Q: What does r2SCAN meta-GGA give for a platinum-for-gallium substitution in 3C-gallium monophosphide (remark: this charge state isn't settled)?
A: The net atomic charge of Pt from Bader analysis, defect charge state -1 is -0.33 e.